Task: estimate the r2SCAN result for Mg3Pt3Ge2Bi (I-4m2).
Answer: ρ 9.45 g cm⁻³, formation energy ΔEcp relative to the most competing phases 43 meV atom⁻¹, atomization energy per atom 4.17 eV/atom and DOS at EF 0.40 per eV per atom

Q: What does r2SCAN give for Tl2BaS2 (R-3m)?
A: The computed VBM–CBM gap is 2.0 eV.